Relaxed structures from a DFT study of a Si vacancy near the interface of nitrided SiO2 on the polar faces of 4H-SiC

They can include metastable forms and reference structures, such as a clean host or a free molecule. Learned potentials proposed many of the starting structures, and made any amorphous part.

A periodic cell (C83H3N13O62Si121, charge -4), relaxed in HSE06:
282
Lattice="11.0972 0 0 -0.4268 11.089 0 -0.4669 -0.38 26.8402" pbc="T T T"
C 7.988 0.704 0.562
C 2.029 2.067 0.733
C 3.289 7.297 0.716
C 0.204 7.95 0.7
C 10.128 2.944 0.823
C 6.329 6.528 0.773
N 5.003 1.383 0.941
C 1.21 5.065 0.882
N 8.369 8.79 0.901
N 5.402 9.569 0.888
N 10.543 10.976 0.911
N 7.09 3.615 0.977
N 4.189 4.291 0.986
N 9.245 5.831 1.014
N 2.447 10.254 0.954
Si 5.022 7.862 1.338
Si 10.041 9.294 1.334
Si 7.1 10.006 1.301
Si 1.576 0.327 1.408
Si 9.733 1.136 1.355
Si 6.676 1.91 1.388
Si 3.76 2.596 1.413
Si 8.043 7.082 1.439
Si 1.992 8.556 1.367
Si 4.135 10.765 1.41
Si 0.764 3.34 1.47
Si 8.768 4.144 1.469
Si 5.837 4.783 1.468
Si 2.94 5.519 1.466
Si -0.164 6.257 1.502
C 9.683 1.14 3.232
C 4.989 7.78 3.225
C 1.992 8.5 3.238
C 10.12 9.245 3.217
C 7.126 10.036 3.204
C 1.576 0.385 3.268
C 6.711 1.859 3.252
C 3.709 2.597 3.279
C 0.743 3.34 3.311
C 8.824 4.094 3.31
C 5.852 4.839 3.31
C 2.878 5.568 3.313
C -0.123 6.298 3.329
C 7.974 7.063 3.293
C 4.138 10.74 3.271
Si 6.272 0.149 3.915
Si 3.282 0.879 3.946
Si 0.304 1.613 3.94
Si 8.404 2.359 3.925
Si 5.427 3.096 3.933
Si 4.577 6.065 3.943
Si 1.587 6.793 3.944
Si 9.687 7.547 3.938
Si 6.696 8.304 3.896
Si 3.703 9.015 3.904
Si 0.718 9.741 3.907
Si 8.838 10.495 3.881
Si 2.449 3.83 3.969
Si 10.542 4.57 3.958
Si 7.55 5.333 3.955
C 6.273 0.144 5.794
C 3.288 0.879 5.804
C 0.302 1.615 5.799
C 8.41 2.357 5.794
C 5.434 3.099 5.78
C 2.442 3.836 5.82
C 10.539 4.581 5.796
C 7.547 5.334 5.814
C 4.574 6.068 5.808
C 1.584 6.795 5.811
C 9.68 7.549 5.802
C 6.689 8.291 5.784
C 3.706 9.01 5.788
C 0.722 9.736 5.76
C 8.833 10.488 5.765
Si 9.703 1.124 6.424
Si 6.698 1.874 6.447
Si 8.834 4.093 6.432
Si 2.865 5.552 6.449
Si -0.135 6.305 6.436
Si 7.975 7.055 6.44
Si 4.984 7.788 6.441
Si 10.126 9.272 6.44
Si 7.127 10.011 6.429
Si 4.126 10.746 6.446
Si 1.585 0.387 6.498
Si 3.711 2.599 6.515
Si 0.74 3.335 6.516
Si 5.84 4.817 6.453
Si 1.994 8.524 6.453
C 1.556 0.241 8.256
C 9.697 1.115 8.279
C 6.724 1.85 8.321
C 3.858 2.643 8.274
C 0.607 3.468 8.284
C 8.78 4.101 8.288
C 5.838 4.853 8.326
C 2.87 5.559 8.303
C -0.145 6.359 8.297
C 7.972 7.057 8.32
C 4.989 7.784 8.32
C 2.02 8.498 8.336
C 10.09 9.273 8.319
C 7.124 10 8.31
C 4.139 10.731 8.32
Si 10.117 2.871 8.848
Si -0.059 -0.07 8.916
Si 8.007 0.644 8.927
Si 4.951 1.405 8.929
Si 7.104 3.598 8.926
Si 4.114 4.271 8.933
Si 1.135 5.074 8.871
Si 9.267 5.808 8.919
Si 6.269 6.549 8.941
Si 0.288 8.052 8.941
Si 8.413 8.779 8.936
Si 5.407 9.511 8.944
Si 2.392 10.283 8.939
Si 3.276 7.263 8.952
C 10.084 2.833 10.703
C 1.169 5.109 10.74
C -0.101 -0.099 10.838
C 7.999 0.631 10.83
C 5.014 1.355 10.84
C 2.084 2.027 10.841
C 7.136 3.597 10.829
C 9.272 5.802 10.828
C 6.278 6.544 10.843
C 8.418 8.778 10.837
C 4.148 4.319 10.859
C 3.284 7.264 10.866
C 0.282 8.021 10.861
C 5.419 9.482 10.851
C 2.434 10.209 10.87
Si 0.804 3.264 11.036
Si 1.624 0.435 11.429
Si 9.73 1.147 11.402
Si 6.7 1.867 11.42
Si 3.669 2.564 11.413
Si 8.877 4.053 11.406
Si 7.995 7.046 11.419
Si 7.124 10.004 11.435
Si 4.133 10.733 11.442
Si 5.852 4.811 11.455
Si 2.844 5.523 11.454
Si -0.107 6.266 11.454
Si 4.985 7.75 11.475
Si 1.991 8.499 11.471
Si 10.131 9.295 11.455
C 0.721 3.346 12.803
C 9.732 1.173 13.32
C 6.693 1.885 13.309
C 8.901 4.055 13.343
C 8.002 7.058 13.299
C 7.115 10.011 13.336
C 3.709 2.619 13.392
C 5.908 4.832 13.392
C 2.826 5.501 13.418
C -0.132 6.255 13.433
C 4.97 7.721 13.413
C 1.966 8.481 13.384
C 10.115 9.311 13.389
C 4.136 10.712 13.358
C 1.588 0.406 13.54
Si 0.375 1.847 13.84
Si 2.206 3.725 13.827
Si -0.369 4.378 13.847
Si 6.255 0.163 13.919
Si 8.419 2.36 13.895
Si 7.664 5.326 13.898
Si 9.685 7.58 13.929
Si 6.702 8.266 13.947
Si 3.685 8.984 13.915
Si 8.815 10.562 13.918
Si 3.324 0.898 13.996
Si 5.419 3.124 13.968
Si 4.548 5.957 14.028
Si 1.565 6.721 14.05
Si 0.72 9.761 14.058
C 0.728 3.314 15.137
H 6.724 8.261 15.433
O 7.948 5.448 15.533
O 3.655 0.967 15.643
O 8.402 2.198 15.553
O 3.495 8.918 15.555
O 8.563 10.737 15.574
N 6.313 0.408 15.686
O 4.556 5.677 15.695
N 9.522 7.756 15.668
N 5.407 3.104 15.763
N 0.738 9.41 15.833
N 1.621 6.777 15.864
Si 7.935 0.761 16.148
H 0.712 3.286 16.226
Si 5.073 1.467 16.265
Si 2.127 8.419 16.254
Si 8.99 6.307 16.405
Si 5.017 4.489 16.703
O 10.344 5.428 16.742
Si -0.607 8.749 16.685
Si 0.603 6.248 17.161
O 7.939 0.872 17.745
O 6.105 5.171 17.729
O 8.226 6.758 17.741
O 0.022 7.664 17.745
O 3.93 3.931 17.838
O 2.578 8.419 17.803
O 9.78 9.665 17.837
O 4.921 1.511 17.902
Si 6.879 6.345 18.498
O 1.152 5.651 18.612
Si 4.006 2.577 18.72
O 5.971 7.678 18.693
O 0.276 0.653 18.821
O 2.519 1.979 18.946
Si 7.63 0.385 19.227
Si 10.01 10.466 19.2
Si 2.462 8.85 19.323
O 6.037 10.342 19.302
O 2.064 10.416 19.383
Si 1.72 0.74 19.546
Si 5.534 8.846 19.716
O 9.001 -0.245 19.771
O 7.433 5.822 19.927
Si 0.674 6.387 20.004
O 3.945 8.785 19.962
O 7.41 1.721 20.114
O 10.132 6.219 20.128
O 1.435 7.842 20.089
O 4.6 2.771 20.214
O -0.386 9.834 20.566
Si 8.794 5.515 20.736
O 8.912 3.884 20.836
O 1.411 0.888 21.148
O 6.201 8.477 21.135
Si 7.903 2.699 21.31
O 1.168 5.683 21.391
Si 5.115 2.604 21.726
Si 0.203 10.709 21.819
O 6.533 3.381 21.863
O 5.449 1.075 22.168
O 8.558 6.097 22.217
O 7.627 10.407 22.157
O 8.624 1.834 22.477
Si 6.615 9.208 22.495
O 3.987 3.112 22.747
O 10.522 0.089 22.763
O 1.257 9.954 22.792
Si 8.963 0.339 23.006
Si 1.272 5.787 22.995
O 5.343 9.826 23.262
O 7.34 8.139 23.413
O 1.844 4.375 23.499
Si 7.731 6.588 23.494
O 2.301 6.935 23.458
Si 5.3 0.248 23.553
O 6.401 5.692 23.686
O -0.112 6.096 23.753
O 3.736 0.224 23.865
Si 3.18 3.663 24.028
Si 2.035 10.383 24.158
O 8.607 0.014 24.561
O 4.569 7.317 24.6
O 6.155 0.877 24.785
O 4.194 4.687 24.752
Si 5.281 5.877 24.832
O 8.643 6.541 24.799
Si 2.982 7.533 24.791
O 2.564 9.069 24.9
O 1.513 0.161 25.114
O 2.633 2.546 25.05
Si 10.122 6.044 25.131
O -0.047 2.176 25.227
O 8.291 2.352 25.352
O 9.961 4.463 25.467
Si 7.611 0.862 25.553
Si 1.425 1.669 25.719
Si 9.738 2.908 25.866
O 2.577 6.73 26.133
O -0.296 7.146 26.132
O 6.074 5.924 26.215
H 0.79 4.686 26.634

A periodic cell (C83H3N13O62Si121, net moment 2 μB), relaxed in HSE06:
282
Lattice="11.0972 0 0 -0.4268 11.089 0 -0.4669 -0.38 26.8402" pbc="T T T"
C 7.965 0.706 0.575
C 3.26 7.292 0.734
C 0.179 7.946 0.711
C 2.007 2.067 0.752
C 10.106 2.944 0.839
C 6.312 6.518 0.781
C 1.188 5.061 0.912
N 8.351 8.791 0.925
N 5.377 9.57 0.906
N 10.521 10.976 0.937
N 4.975 1.386 0.978
N 7.069 3.613 1.013
N 4.164 4.287 1.024
N 9.223 5.827 1.045
N 2.422 10.253 0.985
Si 9.707 1.139 1.347
Si 5 7.856 1.319
Si 10.025 9.292 1.33
Si 7.078 10.011 1.286
Si 1.551 0.33 1.401
Si 6.653 1.909 1.389
Si 3.727 2.596 1.42
Si 8.022 7.08 1.434
Si 1.963 8.554 1.372
Si 4.111 10.762 1.404
Si 0.74 3.335 1.471
Si 8.751 4.141 1.47
Si 5.814 4.779 1.477
Si 2.915 5.513 1.482
Si -0.188 6.252 1.505
C 9.659 1.14 3.249
C 4.965 7.772 3.228
C 10.108 9.246 3.241
C 7.103 10.033 3.208
C 1.552 0.39 3.288
C 6.677 1.864 3.28
C 3.669 2.6 3.319
C 0.71 3.337 3.338
C 8.803 4.095 3.335
C 5.822 4.826 3.34
C 7.952 7.062 3.304
C 1.963 8.504 3.268
C 4.115 10.736 3.284
C 2.845 5.554 3.354
C -0.148 6.292 3.355
Si 6.252 0.143 3.902
Si 3.261 0.872 3.929
Si 0.276 1.614 3.935
Si 8.377 2.358 3.916
Si 5.382 3.09 3.948
Si 7.522 5.336 3.944
Si 4.552 6.062 3.938
Si 1.562 6.793 3.944
Si 9.663 7.548 3.929
Si 6.671 8.302 3.88
Si 3.685 9.007 3.89
Si 0.702 9.756 3.917
Si 8.813 10.489 3.864
Si 2.394 3.82 4.002
Si 10.52 4.565 3.963
C 6.259 0.138 5.796
C 3.276 0.868 5.812
C 0.275 1.612 5.828
C 8.383 2.358 5.801
C 5.37 3.087 5.847
C 10.498 4.595 5.84
C 7.507 5.338 5.815
C 4.544 6.06 5.816
C 1.562 6.801 5.827
C 9.663 7.559 5.809
C 6.668 8.286 5.781
C 3.695 9.003 5.791
C 0.72 9.769 5.827
C 8.811 10.476 5.759
C 2.351 3.815 5.924
Si 9.661 1.097 6.392
Si 6.678 1.86 6.429
Si 8.782 4.107 6.401
Si 5.809 4.821 6.441
Si 2.842 5.561 6.444
Si -0.158 6.328 6.418
Si 7.953 7.061 6.423
Si 4.974 7.781 6.429
Si 1.996 8.524 6.442
Si 10.106 9.28 6.426
Si 7.111 9.998 6.412
Si 4.132 10.724 6.425
Si 1.587 0.417 6.463
Si 3.652 2.574 6.49
Si 0.579 3.335 6.599
C 9.677 1.084 8.257
C 6.702 1.858 8.309
C 8.791 4.121 8.259
C 5.804 4.791 8.323
C 2.897 5.584 8.307
C -0.159 6.371 8.283
C 7.972 7.059 8.311
C 4.999 7.777 8.315
C 2.015 8.523 8.331
C 10.148 9.315 8.312
C 7.132 9.994 8.301
C 4.163 10.708 8.315
C 1.699 0.517 8.377
C 3.593 2.482 8.393
Si 10.086 2.848 8.69
Si -0.064 -0.04 8.943
Si 7.989 0.625 8.927
Si 7.116 3.587 8.928
Si 1.173 5.208 8.865
Si 9.26 5.825 8.916
Si 6.261 6.534 8.944
Si 8.43 8.793 8.936
Si 5.44 9.485 8.947
Si 5.005 1.335 8.952
C 2.389 1.746 9.042
Si 4.089 4.279 8.972
Si 3.304 7.293 8.966
Si 0.299 8.062 8.953
Si 2.465 10.24 8.969
C 2.124 2.022 10.521
C 10.152 2.849 10.572
C 1.192 5.122 10.714
C -0.078 -0.094 10.831
C 8.018 0.636 10.815
C 5.031 1.347 10.833
C 7.163 3.59 10.811
C 9.292 5.809 10.807
C 6.294 6.539 10.834
C 8.438 8.782 10.824
C 5.443 9.477 10.845
C 4.165 4.321 10.862
C 3.306 7.271 10.863
C 0.302 8.025 10.852
C 2.459 10.215 10.866
Si 0.805 3.313 10.994
Si 9.749 1.161 11.374
Si 6.732 1.868 11.427
Si 3.738 2.581 11.424
Si 8.91 4.059 11.36
Si 8.012 7.048 11.417
Si 7.148 10.002 11.445
Si 1.629 0.389 11.464
Si 5.891 4.815 11.466
Si 2.869 5.542 11.477
Si -0.099 6.28 11.459
Si 5.012 7.747 11.492
Si 2.009 8.489 11.485
Si 10.141 9.285 11.463
Si 4.172 10.715 11.463
C 0.811 3.274 12.739
C 9.761 1.176 13.277
C 6.717 1.878 13.292
C 3.718 2.592 13.332
C 8.95 4.034 13.279
C 8.029 7.052 13.279
C 7.14 10.006 13.328
C 4.17 10.699 13.348
C 5.941 4.821 13.376
C 2.853 5.491 13.406
C -0.095 6.237 13.403
C 4.999 7.712 13.41
C 1.996 8.472 13.366
C 10.14 9.308 13.369
C 1.628 0.406 13.454
Si 0.397 1.827 13.813
Si 2.245 3.716 13.812
Si -0.321 4.353 13.779
Si 6.288 0.157 13.933
Si 8.446 2.355 13.882
Si 7.712 5.316 13.88
Si 9.709 7.571 13.932
Si 3.712 8.971 13.924
Si 8.836 10.56 13.913
Si 3.366 0.877 13.983
Si 5.452 3.117 13.966
Si 4.583 5.949 14.038
Si 6.733 8.257 13.956
Si 0.746 9.733 14.047
Si 1.593 6.717 14.068
C 0.758 3.294 15.072
H 6.755 8.252 15.435
O 8.428 2.204 15.523
O 8.023 5.417 15.491
O 3.509 8.93 15.545
O 8.591 10.765 15.546
O 3.667 0.966 15.606
N 9.543 7.757 15.645
N 6.335 0.421 15.673
N 5.39 3.099 15.727
O 4.569 5.665 15.676
N 1.653 6.786 15.849
N 0.758 9.422 15.793
Si 7.958 0.776 16.163
H 0.717 3.284 16.158
Si 5.081 1.464 16.273
Si 2.148 8.431 16.271
Si 9.033 6.294 16.4
Si 5.032 4.487 16.715
O 10.402 5.427 16.687
Si -0.595 8.766 16.677
Si 0.638 6.252 17.173
O 7.95 0.891 17.743
O 6.146 5.171 17.685
O 8.251 6.744 17.711
O 0.05 7.678 17.705
O 3.947 3.924 17.824
O 2.589 8.433 17.801
O 9.8 9.685 17.809
O 4.924 1.517 17.888
Si 6.905 6.343 18.494
O 1.172 5.66 18.61
Si 4.01 2.578 18.738
O 5.998 7.675 18.666
O 0.295 0.648 18.812
O 2.527 1.975 18.934
Si 7.639 0.383 19.237
Si 10.028 10.467 19.202
Si 2.482 8.853 19.34
O 6.046 10.34 19.266
O 2.086 10.418 19.378
Si 1.733 0.737 19.556
Si 5.559 8.841 19.702
O 9.009 -0.265 19.75
O 7.461 5.812 19.906
O 3.97 8.768 19.948
Si 0.692 6.38 20.026
O 7.424 1.714 20.122
O 10.153 6.207 20.125
O 1.445 7.839 20.076
O 4.61 2.775 20.217
O -0.371 9.829 20.559
Si 8.811 5.506 20.742
O 8.923 3.877 20.84
O 6.236 8.48 21.114
O 1.425 0.879 21.153
Si 7.912 2.699 21.322
O 1.191 5.681 21.406
Si 5.118 2.607 21.739
Si 0.21 10.701 21.824
O 6.538 3.377 21.869
O 5.433 1.074 22.173
O 8.554 6.094 22.216
O 7.624 10.421 22.16
O 8.629 1.842 22.497
Si 6.621 9.211 22.484
O 10.527 0.085 22.764
O 3.99 3.12 22.76
O 1.252 9.942 22.807
Si 8.97 0.342 23.006
Si 1.285 5.778 23.011
O 5.335 9.813 23.246
O 7.343 8.146 23.412
Si 5.287 0.23 23.546
O 1.832 4.361 23.526
Si 7.723 6.594 23.486
O 2.327 6.912 23.484
O 6.383 5.711 23.696
O -0.101 6.104 23.766
O 3.73 0.203 23.893
Si 3.18 3.661 24.039
Si 2.024 10.367 24.173
O 8.62 0.027 24.573
O 4.563 7.321 24.717
O 6.14 0.857 24.793
O 4.182 4.686 24.784
O 8.631 6.536 24.801
Si 2.967 7.524 24.825
Si 5.277 5.869 24.851
O 2.53 9.055 24.944
O 1.508 0.151 25.144
O 2.635 2.547 25.081
Si 10.112 6.05 25.12
O -0.061 2.175 25.252
O 8.264 2.365 25.381
Si 7.597 0.864 25.531
O 9.96 4.475 25.507
Si 1.418 1.667 25.71
Si 9.722 2.916 25.862
O 6.084 5.869 26.242
O 2.519 6.718 26.169
O -0.321 7.141 26.158
H 0.767 4.686 26.663
